α-Al2O3 (space group R-3c), Mg on Al's site next to Zr on Al's site, charge -1, spin 1/2, about C1 symmetry, nucleus: Al with 6 O at 1.84 to 2.01 Å, 3.52 Å from the atom with the most spin / r²SCAN on HSE06 geometries (remark: the isotropic part lacks core polarization) / a_iso(²⁷Al) 24.9 MHz / b(²⁷Al) = (A∥ − A_iso)/2 1.37 MHz
wurtzite AlN (space group P63mc), Mo on Al's site, charge 0, spin 1/2, about Cs symmetry, nucleus: Al with 4 N at 1.88 to 1.89 Å, 3.13 Å from the atom with the most spin, mean of 2 alike / PBEsol on HSE06 geometries (remark: the ground state is unsure; the isotropic part lacks core polarization) / a_iso(²⁷Al) 17.6 MHz / b(²⁷Al) = (A∥ − A_iso)/2 1.64 MHz